Calculated properties

Task: estimate the r2SCAN+U result for hexagonal Ba₃Cr₂WO₉ [P6₃/mmc].
Answer: single-crystal elastic constant C11 254 GPa, single-crystal elastic constant C12 81.0 GPa, single-crystal elastic constant C13 77.0 GPa, single-crystal elastic constant C33 286 GPa and single-crystal elastic constant C44 80.7 GPa